First-principles data

r2SCAN gives Hf3Zr3GaBi2 [P-62m] an a-axis lattice constant of 7.622 Å, a lattice constant c of 3.987 Å, a mass density of 10.73 g cm⁻³, a mean NN distance of 2.857 Å and an average distance from Hf to its 12 nearest neighbors of 3.136 Å.
PET-MAD-S 1.6 (machine-learned potential) predicts that Hf2ZrVN4(11-20) surface [R3m] (4.7 Å film) has a surface energy σ of 2.8 J/m².
HSE06 predicts that BaBi3(111) surface [Pm-3m] (11.7 Å film) has a calculated band gap of 0.0 eV.
PBEsol gives the point defect Sc(Ta) in ordered Ta0.2Nb0.8 [I4/m] (1 in 5) a DOS within ~0.4 eV of EF of 1.378 states/eV per atom.
r2SCAN predicts that the neutral point defect Mg(Sn) in MgGaSnN3 [Cc] (36-atom cell) has a mean radial shift ⟨Δr⟩ of the defect's first neighbours (negative if inward) of 0.024 Å and a maximum change in position of a host atom of 0.063 Å.
SevenNet-0 (machine-learned potential) gives MoPt3Cu2 [P4/mmm] a C44 of 62.91 GPa, a νH of 0.387, a longitudinal acoustic velocity (polycrystalline average) of 4.383 km/s, a transverse acoustic velocity vT in polycrystalline form of 1.882 km/s and a θD^el of 260.1 K.
HSE06 gives Ir substituting for Sb in Y3SbO7 [Cmcm] (1 in 4) an a-axis lattice constant of 7.405 Å, a b lattice parameter of 10.46 Å, a lattice constant c of 7.417 Å, a mean dopant-site bond length (CN = 6) of 1.951 Å and a relative change in volume per atom of -0.531 %.
HSE06 predicts that CsCl2(010) surface [C2/m] (9.4 Å film) has an EA of 3.8 eV.
PBEsol predicts that Ru6Al5P [Immm] has a lowest zone-center optical phonon frequency (negative if imaginary) of 120.3 cm⁻¹.
PBEsol gives Sc4Co(101) surface [I4/m] (11.9 Å film) a workfunction of 3.0 eV.
r2SCAN+D3(BJ) predicts that the point defect In(Hg) (4-fold site) in Hg2TeBr3 [P2_1/c] (6.25% In) has an a-axis lattice constant of 7.549 Å, a b lattice parameter of 10.14 Å, a lattice constant c of 11.56 Å, a mean dopant-site bond length (CN = 4) of 2.885 Å and a relative change in volume per atom of 0.362 %.
PBEsol gives RuPt(11-20) surface [R-3m] (5.4 Å film) a DOS within ~0.2 eV of EF of 1.636 states/eV per atom.
vdW-DF2 gives CuGeAsSe [R3m] (remark: doubtful: it includes the strain energy of another functional's geometry) a formation enthalpy of 0.0 eV/atom.
r2SCAN gives L12 AlCu3 a DOS within ~0.4 eV of EF of 0.286 states/eV per atom.
HSE06 predicts that the point defect P(N) in BaLaNO [Pmc2_1] (6.25% P) has an a-axis lattice constant of 4.253 Å, a b lattice parameter of 7.370 Å, a lattice constant c of 6.147 Å, a mean dopant-site bond length (CN = 4) of 2.874 Å and a relative change in volume per atom of 1.529 %.
HSE06 predicts that a neutral Ru vacancy (13-fold site) in NbRu3Ge2 [P4/mmm] (24-atom cell) has a DOS within ~0.4 eV of EF of 0.480 states/eV per atom.
HSE06 gives a neutral He interstitial in LaRu2In2B [P4/mmm] (24-atom cell) a DOS within ~0.4 eV of EF of 0.289 states/eV per atom.
AM05 gives Ti-site vanadium in TiNbSi2As2 [P4mm] (1 in 4) (remark: doubtful: it includes the strain energy of another functional's geometry) a ΔE_sub of 0.7 eV.
r2SCAN+SOC gives the point defect Sn(Ga) (site 4 of 6) in Ga6Te3SeS2 [Cm] (1 in 18) (remark: doubtful: it includes the strain energy of another functional's geometry) a ΔE_sub of 1.5 eV.
r2SCAN gives Rb2Te5(001) surface [C2/m] (15.3 Å film) a surface energy σ of 0.2 J/m².
r2SCAN predicts that the (10-11) surface of Rh4Co [R-3m] (4.6 Å film) has a calculated band gap of 0.0 eV.
PET-OMAD-S (machine-learned potential) gives the neutral point defect V(Mg) (next to 3 Ag, 1 Ga and 10 Mg) in Mg6Ag2Ga [P-3m1] (36-atom cell, from the pure elements) a formation energy of 0.1 eV.
PET-OMat-S (machine-learned potential) predicts that a neutral Cu vacancy in PdAu3Cu2In3 [P-62m] (27-atom cell, from the pure elements) has a formation energy of -0.1 eV.
HLE17 predicts that YScIr(10-10) surface [P-62m] (18.3 Å film) has a workfunction of 3.1 eV.
WC gives Cd2Zn2Hg2S3Se3 [Cm] (remark: doubtful: it includes the strain energy of another functional's geometry) a formation energy referenced to the Cm phases of Cd2Hg4S3Se3 and Cd2Zn4S3Se3 of 12.39 meV atom⁻¹.
rev-vdW-DF2 gives ZrSn3Se6Te2 [P1] (remark: doubtful: the cells may differ in a second way, such as a distortion that only some of them made, so their differences needn't come from the stated change) a DOS within ~0.4 eV of EF of 0.461 states/eV per atom.
r2SCAN predicts that a (110) film of CaLaPdAu (about 10 Å thick, with Ni for the outermost Au) has a calculated band gap of 0.0 eV.
PBEsol predicts that ordered Mg0.5Hg0.5S [Cm] has a K0 of 58 GPa.
r2SCAN gives Ca4MgTeS4 [Immm] a K0 of 57 GPa.
HSE06 predicts that LaRuSbO6(11-20) surface [P312] (7.9 Å film) has an EA of 4.5 eV.
LDA predicts that the neutral point defect V(Al) (site 2 of 4) in Al7P6As [Imm2] (28-atom cell, from the pure elements) (remark: doubtful: it includes the strain energy of another functional's geometry) has a formation energy of 5.2 eV.
PET-OMat-S (machine-learned potential) predicts that the neutral point defect V(Ca) in CaLaGaSi [Amm2] (28-atom cell, from the pure elements) has a formation energy of 2.2 eV.